zinc-blende InP in F-43m, C on In's site, neutral, 1 unpaired electron, C relaxed off the site, 1e20 defects/cm³ by PBEsol (partly with r2SCAN force constants) + T-matrix and Boltzmann transport (remark: the same calculation in r2SCAN missed its lab check; leaves out scattering by the defect's spin or reorientation) -> lattice thermal conductivity at 200 K 25.8 W/(m K), lattice thermal conductivity at 400 K 14.9 W/(m K), lattice thermal conductivity at 600 K 10.4 W/(m K)
rutile germanium(IV) oxide, N on the O site, direction-averaged, q = -1, n_def = 1e20 cm⁻³, carrier-phonon scattering not included by PBEsol (partly with r2SCAN force constants) + T-matrix and Boltzmann transport (remark: the same calculation in r2SCAN missed its lab check on dopants that give free carriers; the defect's scattering is probably a little low) -> lattice thermal conductivity at 200 K 73.6 W/(m K), lattice thermal conductivity at 400 K 30.3 W/(m K), lattice thermal conductivity at 600 K 19.1 W/(m K)
wurtzite BeO in P63mc, Cr on Be's site, charge -1, 5 unpaired electrons, no free-carrier scattering, 1e20 defects/cm³, averaged over directions by PBEsol (partly with r2SCAN force constants) + T-matrix and Boltzmann transport (remark: the same calculation in r2SCAN missed its lab check on dopants that give free carriers; the defect's scattering is probably a little low; leaves out scattering by the defect's spin or reorientation) -> lattice thermal conductivity at 200 K 208 W/(m K), lattice thermal conductivity at 400 K 128 W/(m K), lattice thermal conductivity at 600 K 92.9 W/(m K)
cubic aluminum monophosphide, Si on the P site, charge state -1, free-carrier scattering neglected, defect concentration 1 × 10²⁰ cm⁻³ by PBEsol (partly with r2SCAN force constants) + T-matrix and Boltzmann transport (remark: the same calculation in r2SCAN missed its lab check on dopants that give free carriers; the defect's scattering is probably a little low; the change in the bonds probably reaches beyond the atoms calculated) -> lattice thermal conductivity at 200 K 121 W/(m K), lattice thermal conductivity at 400 K 51.3 W/(m K), lattice thermal conductivity at 600 K 32.0 W/(m K)
carbon (C) in Fd-3m, substitutional Ga impurity, charge state -1, free-carrier scattering neglected, defect concentration 1 × 10²⁰ cm⁻³ by HSE06 (partly with r2SCAN force constants) + T-matrix and Boltzmann transport (remark: the same calculation in r2SCAN missed its lab check on dopants that give free carriers) -> lattice thermal conductivity at 200 K 1030 W/(m K), lattice thermal conductivity at 400 K 547 W/(m K), lattice thermal conductivity at 600 K 473 W/(m K)
zinc-blende gallium monophosphide in F-43m, Si interstitial defect, charge state +2, free-carrier scattering neglected, defect concentration 1 × 10²⁰ cm⁻³ by HSE06 (partly with r2SCAN force constants) + T-matrix and Boltzmann transport (remark: the same calculation in r2SCAN missed its lab check on dopants that give free carriers; the defect's scattering is probably a little low; from a small supercell, whose images affect the defect strongly) -> lattice thermal conductivity at 200 K 86.2 W/(m K), lattice thermal conductivity at 400 K 45.4 W/(m K), lattice thermal conductivity at 600 K 31.4 W/(m K)
4H-SiC in P63mc, interstitial B, 4H polytype, charge +3, no free-carrier scattering, 1e20 defects/cm³, averaged over directions by PBEsol (partly with r2SCAN force constants) + T-matrix and Boltzmann transport (remark: the same calculation in r2SCAN missed its lab check on dopants that give free carriers; the defect's scattering is probably a little low; from a small supercell, whose images affect the defect strongly) -> lattice thermal conductivity at 200 K 617 W/(m K), lattice thermal conductivity at 400 K 203 W/(m K), lattice thermal conductivity at 600 K 125 W/(m K)
germanium-I, substitutional Li impurity, 1 × 10^20 defects per cm^3, each with charge -1 and 2 unpaired electrons, no phonon scattering by free carriers by r2SCAN + T-matrix and Boltzmann transport (remark: this method missed its lab check on dopants that give free carriers; leaves out scattering by the defect's spin or reorientation; rough, as its electronic state depends on the k-points; rough, as an atom is too loosely held to be harmonic) -> lattice thermal conductivity at 200 K 31.1 W/(m K), lattice thermal conductivity at 400 K 19.8 W/(m K), lattice thermal conductivity at 600 K 14.9 W/(m K)
cubic boron monoarsenide, Ge on the B site, charge state +1, free-carrier scattering neglected, defect concentration 1 × 10²⁰ cm⁻³ by PBEsol (partly with r2SCAN force constants) + T-matrix and Boltzmann transport (remark: the same calculation in r2SCAN missed its lab check on dopants that give free carriers; from a small supercell, whose images affect the defect strongly) -> lattice thermal conductivity at 200 K 256 W/(m K), lattice thermal conductivity at 400 K 161 W/(m K), lattice thermal conductivity at 600 K 121 W/(m K)
boron nitride (BN) in F-43m, P on the B site, q = +1, S = 1/2, n_def = 1 × 10²⁰ cm⁻³, no scattering by free electrons or holes by PBEsol (partly with r2SCAN force constants) + T-matrix and Boltzmann transport (remark: the same calculation in r2SCAN missed its lab check on dopants that give free carriers; the defect's scattering is probably a little low; leaves out scattering by the defect's spin or reorientation) -> lattice thermal conductivity at 200 K 917 W/(m K), lattice thermal conductivity at 400 K 362 W/(m K), lattice thermal conductivity at 600 K 282 W/(m K)
2H-aluminium nitride, O on the N site, direction-averaged, q = +1, n_def = 1e20 cm⁻³, carrier-phonon scattering not included by HSE06 (partly with r2SCAN force constants) + T-matrix and Boltzmann transport (remark: the same calculation in r2SCAN missed its lab check on dopants that give free carriers; the defect's scattering is probably a little low) -> lattice thermal conductivity at 200 K 572 W/(m K), lattice thermal conductivity at 400 K 198 W/(m K), lattice thermal conductivity at 600 K 120 W/(m K)
diamond cubic Si in Fd-3m, Pt on Si's site, charge +1, 1 unpaired electron, no free-carrier scattering, 1e20 defects/cm³ by PBEsol (partly with r2SCAN force constants) + T-matrix and Boltzmann transport (remark: the same calculation in r2SCAN missed its lab check on dopants that give free carriers; leaves out scattering by the defect's spin or reorientation; rough, as its electronic state depends on the k-points) -> lattice thermal conductivity at 200 K 47.8 W/(m K), lattice thermal conductivity at 400 K 31.1 W/(m K), lattice thermal conductivity at 600 K 23.4 W/(m K)
wurtzite gallium mononitride in P63mc, Hg on the Ga site, direction-averaged, q = -1, n_def = 1e20 cm⁻³, carrier-phonon scattering not included by HSE06 (partly with r2SCAN force constants) + T-matrix and Boltzmann transport (remark: the same calculation in r2SCAN missed its lab check on dopants that give free carriers; the defect's scattering is probably a little low; from a small supercell, whose images affect the defect strongly) -> lattice thermal conductivity at 200 K 125 W/(m K), lattice thermal conductivity at 400 K 76.9 W/(m K), lattice thermal conductivity at 600 K 57.2 W/(m K)
zinc-blende indium monoarsenide, Si on the As site, charge state -1, free-carrier scattering neglected, defect concentration 1 × 10²⁰ cm⁻³ by PBEsol (partly with r2SCAN force constants) + T-matrix and Boltzmann transport (remark: the same calculation in r2SCAN missed its lab check on dopants that give free carriers; the defect's scattering is probably a little low; the host's gap nearly or wholly closes in this functional) -> lattice thermal conductivity at 200 K 27.8 W/(m K), lattice thermal conductivity at 400 K 12.5 W/(m K), lattice thermal conductivity at 600 K 7.67 W/(m K)
α-aluminum(III) oxide in R-3c, C interstitial defect, direction-averaged, q = +4, n_def = 1e20 cm⁻³, carrier-phonon scattering not included by PBEsol (partly with r2SCAN force constants) + T-matrix and Boltzmann transport (remark: the same calculation in r2SCAN missed its lab check on dopants that give free carriers; the defect's scattering is probably a little low) -> lattice thermal conductivity at 200 K 46.3 W/(m K), lattice thermal conductivity at 400 K 20.2 W/(m K), lattice thermal conductivity at 600 K 13.8 W/(m K)
α-gallium sesquioxide in R-3c, Li interstitial defect, direction-averaged, q = +1, n_def = 1e20 cm⁻³, carrier-phonon scattering not included by PBEsol (partly with r2SCAN force constants) + T-matrix and Boltzmann transport (remark: the same calculation in r2SCAN missed its lab check on dopants that give free carriers; the defect's scattering is probably a little low) -> lattice thermal conductivity at 200 K 23.5 W/(m K), lattice thermal conductivity at 400 K 10.4 W/(m K), lattice thermal conductivity at 600 K 6.85 W/(m K)
bixbyite In2O3 in Ia-3, Ga on In's site, S6-symmetric In site, neutral, 1e20 defects/cm³ by PBEsol (partly with r2SCAN force constants) + T-matrix and Boltzmann transport (remark: the same calculation in r2SCAN missed its lab check) -> lattice thermal conductivity at 200 K 21.1 W/(m K), lattice thermal conductivity at 400 K 9.02 W/(m K), lattice thermal conductivity at 600 K 6.00 W/(m K)
zinc-blende boron monophosphide, O on the P site, charge state q = 0, spin S = 1/2, defect density 1×10²⁰ cm⁻³ by HSE06 (partly with r2SCAN force constants) + T-matrix and Boltzmann transport (remark: the same calculation in r2SCAN missed its lab check; leaves out scattering by the defect's spin or reorientation; from a small supercell, whose images affect the defect strongly) -> lattice thermal conductivity at 200 K 415 W/(m K), lattice thermal conductivity at 400 K 197 W/(m K), lattice thermal conductivity at 600 K 138 W/(m K)
zinc-blende Ge0.5Si0.5 in F-43m, Al on the Ge site, ordered cell, defect charge -1, defect density 1e20 cm⁻³, scattering by free carriers not included by r2SCAN + T-matrix and Boltzmann transport (remark: this method missed its lab check on dopants that give free carriers; the real, disordered material conducts heat much less well) -> lattice thermal conductivity at 200 K 122 W/(m K), lattice thermal conductivity at 400 K 67.9 W/(m K), lattice thermal conductivity at 600 K 47.6 W/(m K)
cubic gallium monoarsenide, Si on the As site, charge state -1, free-carrier scattering neglected, defect concentration 1 × 10²⁰ cm⁻³ by PBEsol (partly with r2SCAN force constants) + T-matrix and Boltzmann transport (remark: the same calculation in r2SCAN missed its lab check on dopants that give free carriers; the defect's scattering is probably a little low) -> lattice thermal conductivity at 200 K 48.1 W/(m K), lattice thermal conductivity at 400 K 23.0 W/(m K), lattice thermal conductivity at 600 K 14.7 W/(m K)
zincite (zinc monoxide), Se on the O site, isotropic average, with 1e20 neutral defects per cm³ by r2SCAN + T-matrix and Boltzmann transport (remark: this method missed its lab check) -> lattice thermal conductivity at 200 K 46.5 W/(m K), lattice thermal conductivity at 400 K 23.8 W/(m K), lattice thermal conductivity at 600 K 15.7 W/(m K)
beta-trisilicon tetranitride in P63/m, La on the Si site, q = -1, La relaxed off-site to a vacancy–interstitial-like geometry, no electron–phonon scattering, defect density 1e20 cm⁻³, isotropic average by PBEsol (partly with r2SCAN force constants) + T-matrix and Boltzmann transport (remark: the same calculation in r2SCAN missed its lab check on dopants that give free carriers; the defect's scattering is probably a little low; this method makes the pure crystal's conductivity far too high) -> lattice thermal conductivity at 200 K 58.2 W/(m K), lattice thermal conductivity at 400 K 40.2 W/(m K), lattice thermal conductivity at 600 K 31.5 W/(m K)
monoclinic ZrO2 in P21/c, C on Zr's site, neutral, C relaxed off the site, like an interstitial beside a vacancy, 1e20 defects/cm³, averaged over directions by HSE06 (partly with r2SCAN force constants) + T-matrix and Boltzmann transport (remark: the same calculation in r2SCAN missed its lab check; the host's anharmonic force constants fit less well than usual) -> lattice thermal conductivity at 200 K 11.8 W/(m K), lattice thermal conductivity at 400 K 6.72 W/(m K), lattice thermal conductivity at 600 K 4.95 W/(m K)
IGZO (ZnInGaO4) in R3m, La on the Ga site, ordered structure, neutral defects, concentration 1 × 10²⁰ cm⁻³, directionally averaged by PBEsol (partly with r2SCAN force constants) + T-matrix and Boltzmann transport (remark: the same calculation in r2SCAN missed its lab check; the real, disordered material conducts heat much less well) -> lattice thermal conductivity at 200 K 27.7 W/(m K), lattice thermal conductivity at 400 K 12.9 W/(m K), lattice thermal conductivity at 600 K 8.51 W/(m K)
rock-salt magnesium monoxide, Co on the Mg site, defect conc. 1E20/cm³, zero charge, 3 unpaired e⁻ by HSE06 (partly with r2SCAN force constants) + T-matrix and Boltzmann transport (remark: the same calculation in r2SCAN missed its lab check; leaves out scattering by the defect's spin or reorientation) -> lattice thermal conductivity at 200 K 69.3 W/(m K), lattice thermal conductivity at 400 K 34.4 W/(m K), lattice thermal conductivity at 600 K 22.2 W/(m K)
zinc-blende aluminium arsenide in F-43m, Ga on the Al site, with 1 × 10²⁰ cm⁻³ of charge-neutral defects by PBEsol (partly with r2SCAN force constants) + T-matrix and Boltzmann transport (remark: the same calculation in r2SCAN missed its lab check) -> lattice thermal conductivity at 200 K 73.0 W/(m K), lattice thermal conductivity at 400 K 36.8 W/(m K), lattice thermal conductivity at 600 K 23.7 W/(m K)
monoclinic hafnium(IV) oxide, Fe on the Hf site, q = -1, S = 5/2, n_def = 1×10²⁰ cm⁻³, without phonon–carrier scattering, orientational average by PBEsol (partly with r2SCAN force constants) + T-matrix and Boltzmann transport (remark: the same calculation in r2SCAN missed its lab check on dopants that give free carriers; the defect's scattering is probably a little low; leaves out scattering by the defect's spin or reorientation; the host's anharmonic force constants fit less well than usual) -> lattice thermal conductivity at 200 K 18.0 W/(m K), lattice thermal conductivity at 400 K 8.76 W/(m K), lattice thermal conductivity at 600 K 6.00 W/(m K)
wurtzite indium mononitride in P63mc, Al on the In site, isotropic average, with 1e20 neutral defects per cm³ by HSE06 (partly with r2SCAN force constants) + T-matrix and Boltzmann transport (remark: the same calculation in r2SCAN missed its lab check) -> lattice thermal conductivity at 200 K 107 W/(m K), lattice thermal conductivity at 400 K 55.3 W/(m K), lattice thermal conductivity at 600 K 37.6 W/(m K)
zinc-blende gallium(III) antimonide in F-43m, Ge on the Sb site, charge state -1, free-carrier scattering neglected, defect concentration 1 × 10²⁰ cm⁻³ by HSE06 (partly with r2SCAN force constants) + T-matrix and Boltzmann transport (remark: the same calculation in r2SCAN missed its lab check on dopants that give free carriers; the defect's scattering is probably a little low) -> lattice thermal conductivity at 200 K 53.5 W/(m K), lattice thermal conductivity at 400 K 26.1 W/(m K), lattice thermal conductivity at 600 K 16.6 W/(m K)